DFT results

* gas-phase dissociation BCl2(NEtMe) → BCl2 + NEtMe: CCSD(T)//ωB97X-D3(BJ) (remark: not checked against measurements) bond dissociation energy D_0 5.39 eV
* gas-phase dissociation InH(NEt2) → InH + NEt2: r2SCAN-D4//ωB97X-D3(BJ) (remark: not checked against measurements) bond dissociation energy D_0 1.08 eV